- CdIn$_{5}$ (P4/mmm, #123): MS2 DOS within ~0.2 eV of E$_{F}$ 0.458 states/eV per atom
- LaAuSb$_{2}$ (P4/nmm, #129): AM05 DOS within ~0.2 eV of E$_{F}$ 0.285 states/eV per atom